underdense amorphous InGaZnO4 of density 5.24 g/cm³, In atom (bonded to 5 O; 3.00 Å from the defect) at an O vacancy holding two H (charge 0; as two H on metals; the missing O was bonded to 2 Ga and 1 Zn; nearest metals Zn at 1.7 Å, Ga at 2.0 Å, Ga at 2.7 Å, Zn at 2.8 Å and Zn at 3.5 Å) by HSE06 on r2SCAN geometries (remark: such values missed their lab check, which had only other elements; a learned potential made the glass; includes a lasting rearrangement of the glass) => C_Q(¹¹⁵In) 243 MHz